Formula  Symmetry  Theory  Remark  Result  measured
tetragonal Mg₄Te₃Se  P4̄m2, No. 115  Boltzmann equation in r2SCAN+rVV10  -  ratio of the best direction's lattice thermal conductivity to the worst's at 300 K by the Boltzmann equation in r2SCAN 1.24; lattice thermal conductivity in its worst direction at 300 K by the Boltzmann equation in r2SCAN 8.70 W/(m K); mean width of the phonons, as a share of their frequency, in r2SCAN with dispersion forces at 300 K 0.8 %; mean lattice thermal conductivity at 300 K by the Boltzmann equation in r2SCAN 10.09 W/(m K)  -
Nd6NpO12  R-3  Boltzmann equation in r2SCAN  without scattering by spins  ratio of the best direction's lattice thermal conductivity to the worst's at 300 K by the Boltzmann equation in r2SCAN 1.26; lattice thermal conductivity in its worst direction at 300 K by the Boltzmann equation in r2SCAN 4.39 W/(m K); mean lattice thermal conductivity in r2SCAN at 300 K 4.77 W/(m K)  -
tetragonal SrRuO₄  I4₁/a, No. 88  Boltzmann equation in r2SCAN  without scattering by spins  ratio of the best direction's lattice thermal conductivity to the worst's at 300 K by the Boltzmann equation in r2SCAN 1.15; lattice thermal conductivity in its worst direction at 300 K by the Boltzmann equation in r2SCAN 1.64 W/(m K); mean lattice thermal conductivity in r2SCAN at 300 K 1.81 W/(m K)  -
orthorhombic YWN₂  Pnma, No. 62  Boltzmann equation in r2SCAN  without scattering by electrons; metallic, and in good metals electrons carry most of the heat; the lattice part leaves out scattering by electrons, so may be too high  ratio of the best direction's lattice thermal conductivity to the worst's at 300 K by the Boltzmann equation in r2SCAN 2.04; lattice thermal conductivity in its worst direction at 300 K by the Boltzmann equation in r2SCAN 16.99 W/(m K); mean lattice thermal conductivity at 300 K by the Boltzmann equation in r2SCAN 23.14 W/(m K); mean lattice thermal conductivity in r2SCAN at 300 K in grains of 20 nm 7.03 W/(m K)  -
tetragonal Ag₂BeSiTe₄  I4̄, No. 82  Boltzmann equation in r2SCAN  -  ratio of the best direction's lattice thermal conductivity to the worst's at 300 K by the Boltzmann equation in r2SCAN 1.17; lattice thermal conductivity in its worst direction at 300 K by the Boltzmann equation in r2SCAN 1.42 W/(m K); mean width of the phonons, as a share of their frequency, in r2SCAN at 300 K 2.8 %; mean lattice thermal conductivity at 300 K by the Boltzmann equation in r2SCAN 1.58 W/(m K)  -
orthorhombic Sc₂CuS  Cmcm, No. 63  Boltzmann equation in r2SCAN  without scattering by electrons; metallic, and in good metals electrons carry most of the heat; the lattice part leaves out scattering by electrons, so may be too high  ratio of the best direction's lattice thermal conductivity to the worst's at 300 K by the Boltzmann equation in r2SCAN 3.13; lattice thermal conductivity in its worst direction at 300 K by the Boltzmann equation in r2SCAN 3.35 W/(m K); mean lattice thermal conductivity at 300 K by the Boltzmann equation in r2SCAN 7.55 W/(m K)  -
defect chalcopyrite manganese gallium sulfide  -  Boltzmann equation in r2SCAN+rVV10  without scattering by spins  ratio of the best direction's lattice thermal conductivity to the worst's at 300 K by the Boltzmann equation in r2SCAN 1.45; lattice thermal conductivity in its worst direction at 300 K by the Boltzmann equation in r2SCAN 9.40 W/(m K); mean lattice thermal conductivity in r2SCAN with dispersion forces at 300 K 10.82 W/(m K)  -
BaMgCoN2  C2/m  Boltzmann equation in r2SCAN  without scattering by spins  ratio of the best direction's lattice thermal conductivity to the worst's at 300 K by the Boltzmann equation in r2SCAN 1.70; lattice thermal conductivity in its worst direction at 300 K by the Boltzmann equation in r2SCAN 3.40 W/(m K); mean lattice thermal conductivity at 300 K by the Boltzmann equation in r2SCAN 4.62 W/(m K)  -
Gd3InO6  R-3  Boltzmann equation in r2SCAN+rVV10  without scattering by spins  ratio of the best direction's lattice thermal conductivity to the worst's at 300 K by the Boltzmann equation in r2SCAN 1.17; lattice thermal conductivity in its worst direction at 300 K by the Boltzmann equation in r2SCAN 10.20 W/(m K); mean lattice thermal conductivity in r2SCAN with dispersion forces at 300 K 11.36 W/(m K)  -
tetragonal Ga₂BiSb  I4̄2d, No. 122  Boltzmann equation in r2SCAN+rVV10  without scattering by electrons  ratio of the best direction's lattice thermal conductivity to the worst's at 300 K by the Boltzmann equation in r2SCAN 1.16; lattice thermal conductivity in its worst direction at 300 K by the Boltzmann equation in r2SCAN 12.26 W/(m K); mean lattice thermal conductivity at 300 K by the Boltzmann equation in r2SCAN 13.57 W/(m K)  -
cubic Ga₄As₃P  P4̄3m, No. 215  Boltzmann equation in r2SCAN  -  ratio of the best direction's lattice thermal conductivity to the worst's at 300 K by the Boltzmann equation in r2SCAN 1.00; lattice thermal conductivity in its worst direction at 300 K by the Boltzmann equation in r2SCAN 38.24 W/(m K); mean width of the phonons, as a share of their frequency, in r2SCAN at 300 K 0.6 %; mean lattice thermal conductivity at 300 K by the Boltzmann equation in r2SCAN 38.24 W/(m K)  -
monoclinic EuGd₂Te₄  P2/m, No. 10  Boltzmann equation in r2SCAN  without scattering by electrons or spins  ratio of the best direction's lattice thermal conductivity to the worst's at 300 K by the Boltzmann equation in r2SCAN 1.73; lattice thermal conductivity in its worst direction at 300 K by the Boltzmann equation in r2SCAN 2.28 W/(m K); mean lattice thermal conductivity at 300 K by the Boltzmann equation in r2SCAN 3.19 W/(m K)  -
monoclinic Gd₅Ru₂O₁₂  C2/m, No. 12  Boltzmann equation in r2SCAN  without scattering by spins  ratio of the best direction's lattice thermal conductivity to the worst's at 300 K by the Boltzmann equation in r2SCAN 1.42; lattice thermal conductivity in its worst direction at 300 K by the Boltzmann equation in r2SCAN 8.09 W/(m K); mean lattice thermal conductivity at 300 K by the Boltzmann equation in r2SCAN 9.51 W/(m K); mean lattice thermal conductivity in r2SCAN at 300 K in grains of 20 nm 3.29 W/(m K)  -
Ca2V3O8  C2/m  Boltzmann equation in r2SCAN  without scattering by spins  ratio of the best direction's lattice thermal conductivity to the worst's at 300 K by the Boltzmann equation in r2SCAN 1.23; lattice thermal conductivity in its worst direction at 300 K by the Boltzmann equation in r2SCAN 4.30 W/(m K); mean lattice thermal conductivity at 300 K by the Boltzmann equation in r2SCAN 4.67 W/(m K)  -
stannite Cu₂FeSnTe₄  -  Boltzmann equation in r2SCAN  without scattering by electrons or spins  ratio of the best direction's lattice thermal conductivity to the worst's at 300 K by the Boltzmann equation in r2SCAN 1.09; lattice thermal conductivity in its worst direction at 300 K by the Boltzmann equation in r2SCAN 9.28 W/(m K); mean lattice thermal conductivity at 300 K by the Boltzmann equation in r2SCAN 9.83 W/(m K)  -
Sr4RuO6  R-3c  Boltzmann equation in r2SCAN  without scattering by spins  ratio of the best direction's lattice thermal conductivity to the worst's at 300 K by the Boltzmann equation in r2SCAN 1.29; lattice thermal conductivity in its worst direction at 300 K by the Boltzmann equation in r2SCAN 3.88 W/(m K); mean lattice thermal conductivity in r2SCAN at 300 K 4.26 W/(m K)  -
chalcopyrite cadmium tin diarsenide  -  Boltzmann equation in r2SCAN+rVV10  without scattering by electrons  ratio of the best direction's lattice thermal conductivity to the worst's at 300 K by the Boltzmann equation in r2SCAN 1.00; lattice thermal conductivity in its worst direction at 300 K by the Boltzmann equation in r2SCAN 7.96 W/(m K); mean lattice thermal conductivity at 300 K by the Boltzmann equation in r2SCAN 7.97 W/(m K)  thermal conductivity 4 W/(m K) (298 K)
tetragonal AgInGeSe₄  I4̄, No. 82  Boltzmann equation in r2SCAN  -  ratio of the best direction's lattice thermal conductivity to the worst's at 300 K by the Boltzmann equation in r2SCAN 1.05; lattice thermal conductivity in its worst direction at 300 K by the Boltzmann equation in r2SCAN 2.07 W/(m K); mean width of the phonons, as a share of their frequency, in r2SCAN at 300 K 2.2 %; mean lattice thermal conductivity at 300 K by the Boltzmann equation in r2SCAN 2.15 W/(m K)  -
tetragonal MgZnSn₂As₄  I4̄, No. 82  Boltzmann equation in r2SCAN+rVV10  -  ratio of the best direction's lattice thermal conductivity to the worst's at 300 K by the Boltzmann equation in r2SCAN 1.02; lattice thermal conductivity in its worst direction at 300 K by the Boltzmann equation in r2SCAN 12.22 W/(m K); mean width of the phonons, as a share of their frequency, in r2SCAN with dispersion forces at 300 K 0.8 %; mean lattice thermal conductivity at 300 K by the Boltzmann equation in r2SCAN 12.31 W/(m K)  -
CdGaON  Pmc21  Boltzmann equation in r2SCAN  without scattering by electrons  ratio of the best direction's lattice thermal conductivity to the worst's at 300 K by the Boltzmann equation in r2SCAN 1.89; lattice thermal conductivity in its worst direction at 300 K by the Boltzmann equation in r2SCAN 12.25 W/(m K); mean lattice thermal conductivity at 300 K by the Boltzmann equation in r2SCAN 17.77 W/(m K)  -
trigonal Mg₂VO₃  P3̄m1, No. 164  Boltzmann equation in r2SCAN  without scattering by spins  ratio of the best direction's lattice thermal conductivity to the worst's at 300 K by the Boltzmann equation in r2SCAN 1.32; lattice thermal conductivity in its worst direction at 300 K by the Boltzmann equation in r2SCAN 25.15 W/(m K); mean lattice thermal conductivity at 300 K by the Boltzmann equation in r2SCAN 30.51 W/(m K)  -
tetragonal Cu₂MgSiS₄  I4̄2m, No. 121  Boltzmann equation in r2SCAN  -  ratio of the best direction's lattice thermal conductivity to the worst's at 300 K by the Boltzmann equation in r2SCAN 1.25; lattice thermal conductivity in its worst direction at 300 K by the Boltzmann equation in r2SCAN 5.05 W/(m K); mean width of the phonons, as a share of their frequency, in r2SCAN at 300 K 2.7 %; mean lattice thermal conductivity at 300 K by the Boltzmann equation in r2SCAN 5.90 W/(m K)  -